Computed values

## amorphous indium gallium zinc oxide with an atomic ratio of In:Ga:Zn = 3:2:1, In atom (neighbours O at 2.02, 2.03, 2.06 and 2.14 Å; nearest metal In at 3.22 Å; 2.37 Å from the defect) at an O vacancy (charge +2; the missing O was bonded to 4 In; nearest metals In at 2.2 Å, In at 2.4 Å, In at 2.5 Å, In at 2.5 Å and In at 3.0 Å)
r²SCAN ΔSCF results
remark: not checked against measurements; a learned potential made the glass; without the cell's charged background, about 0.2 eV higher per unit of positive charge
ΔEB(In 3d) with respect to the pristine-film In average: 0.48 eV

## reaction CHCHCHC* + O* → CCHCHC* + OH* on the Pt(111) surface
r²SCAN+rVV10//rev-vdW-DF2 results
remark: the same calculation in rev-vdW-DF2 missed its lab check
Ea relative to separately adsorbed reactants: 1.42 eV

## non-crystalline Ga-Zn oxide of metal composition Ga:Zn = 2:1, Ga atom (neighbours O at 1.79, 1.83 and 1.89 Å; H at 1.66 Å; nearest metal Zn at 3.05 Å; 1.66 Å from the defect) at an O vacancy holding one H (charge 0; as H on metal; the missing O was bonded to 3 Ga; nearest metals Ga at 1.7 Å, Ga at 2.0 Å, Ga at 2.0 Å, Zn at 3.5 Å and Ga at 3.5 Å)
r²SCAN results
remark: a learned potential made the glass; this form is never the stable one in HSE06
integrated s spin density within the atom's PAW sphere: 0.028 electrons
p spin population ρp inside the atom's PAW sphere: 0.049 electrons
l = 2 spin population in the atom's PAW augmentation sphere: 0.011 electrons

## the gas-phase ligand exchange HfI4 + Zn(C2H5)2 → Hf(C2H5)I3 + Zn(C2H5)I
CCSD(T)//ωB97X-D3(BJ) results
remark: not checked against measurements
enthalpy change of the reaction at 298 K: -2.3 kJ mol⁻¹

## the reaction PH2* → PH* + H* on Al/Cu-terminated θ-CuAl2(101)
rev-vdW-DF2 results
remark: not checked against measurements
energy change of the surface reaction, each species adsorbed on its own: -0.19 eV

## Al [Fm-3m], solute In on the (111) surface, unreconstructed, with the B step (close-packed, with a triangular microfacet), on the vicinal (332) surface with terraces 13.1 Å wide, one In per 8.5 Å of step, relative to In in place of a top-layer Al atom in the terrace's middle
RPBE on rescaled PBEsol geometries results
remark: not checked against measurements
site energy E_site of an impurity substituting for a host Al atom in the step-edge row: -0.31 eV
site energy for substitution of a top-layer Al atom at the foot of the step: 0.39 eV
energy of the adatom site at the step, with the extra Al atom at its bulk chemical potential: -0.31 eV
terrace adatom site energy E_site (bulk reference for the extra host Al atom): 0.03 eV

## amorphous In₂O₃, O atom (neighbours In at 2.16 Å (which has 6 O), In at 2.17 Å (6 O), In at 2.29 Å (6 O), In at 2.32 Å (6 O), In at 2.53 Å (6 O)), pristine, quenched model 5, 1 eV broadening, energies calibrated against the measured ZnO peak
LAK with a full core hole on r²SCAN geometries results
remark: not checked against measurements; a learned potential made the glass
O K-edge XANES peak height (absolute cross section, peak 1 of 2): 1.10 Mb
O K-edge XAS peak cross-section (peak 2 of 2): 0.88 Mb

## gaseous TiCl3(dmp), name: trichloro(3-dimethylaminopropyl)titanium
PBE0-D3(BJ)//ωB97X-D3(BJ) results
remark: not checked against measurements; the ion is at best metastable
adiabatic ionization energy (AIE): 7.92 eV

## Si on Ga's site with added H near the interface of Al2O3 on GaN(0001), 6.1 Å inside GaN from interface 1, Al₂O₃/GaN on the (0001) Ga face
r²SCAN results
remark: one site in one model; a metastable level in HSE06; the passivant doesn't stay bonded at the defect; the same calculation in HSE06 missed its lab check
thermodynamic charge-state transition energy (+1/0) from the valence band top of GaN: 0.88 eV

## Si–N bond cleavage by OH⁻ at SiF₂-NH in the SiF₂NH(SiH₂NH) ring (silicon nitride cluster model) in aqueous solution, 3 additional explicit water molecules, 1 M etchant, associative mechanism
LC-ωPBE-D3(BJ)/SMD//B3LYP-D4 results
remark: this method missed its lab check; the change with temperature is unreliable; ωB97M-V's Si-N barriers are far below those from measured etch rates
log10 of the Eyring rate constant per bond (s⁻¹) at 80 °C and 1 M etchant: 5.0

## HfZrO4 [Pc], W on Hf's site next to Y on Hf's site, polar orthorhombic phase, Hf and Zr in alternate (001) planes, charge 0, spin 1/2, about C1 symmetry, nucleus: O with 1 W at 1.89 Å, 1 Zr at 2.21 Å and 1 Y at 2.35 Å, 1.89 Å from the atom with the most spin
HSE results
¹⁷O hyperfine coupling (Axx + Ayy + Azz)/3: -0.95 MHz
A_dip(¹⁷O) (A∥ = A_iso + 2A_dip): -11.4 MHz
nuclear quadrupole coupling constant of ¹⁷O: 3.87 MHz
asymmetry parameter η: 0.35
spin density integrated over the atom's Voronoi cell: 0.068 electrons
p contribution to the site's PAW-sphere spin magnetisation: 0.033 electrons

## MoBr4 adsorbed on Mo(110) precovered with 10.7 CO per nm², 1.12 nm² cell
RPBE//rev-vdW-DF2 results
remark: the same calculation in rev-vdW-DF2 missed its lab check on clean surfaces; it may split as it lands; a ligand has nearly left the adsorbed molecule; an adsorbed state may be short-lived; it binds differently on the clean surface
change in adsorption energy relative to the clean surface (positive = weaker binding): 4.81 eV